Simulation summary

r2SCAN run on YPt3Cu6Au3 [Imm2], (100) surface finished: WF = 4.56 eV
r2SCAN run on Zr2WOs3 [R-3m], (02-21) surface finished: WF = 4.24 eV
r2SCAN run on Co3W2Si Laves phase, (10-12) surface finished: WF = 4.69 eV
r2SCAN run on hexagonal GaY4N3 [No. 194], (21-30) surface finished: WF = 2.40 eV
r2SCAN run on cubic CoTiGe [No. 216], (100) surface finished: WF = 3.60 eV
r2SCAN run on CaPd5 [P6/mmm], (11-21) surface finished: WF = 4.47 eV
r2SCAN run on cubic NiFe3Zr2 [No. 215], (100) surface finished: WF = 3.65 eV
PBEsol run on orthorhombic GaLa3C [No. 62], (011) surface finished: WF = 2.80 eV
r2SCAN run on tetragonal Hf5As4 [No. 87], (310) surface finished: WF = 3.75 eV
r2SCAN run on cubic CuIrNi6 [No. 225], (110) surface finished: WF = 4.60 eV
r2SCAN run on HfAl2 [Cmmm], (511) surface finished: WF = 4.09 eV
r2SCAN run on hexagonal Ga2La6Ge [No. 189], (30-32) surface finished: WF = 2.89 eV